With RPBE, we obtain for Mo (Im-3m) ((001) biaxial strain, ε = +1.5%) a density of states within about 0.2 eV of the Fermi level of 0.637 states/eV per atom and a mean Fermi velocity of 7.666 10⁵ m/s. Calculations on K5LiS6 (Amm2) with DFT (PBEsol) yield a calculated band gap of 1.27 eV.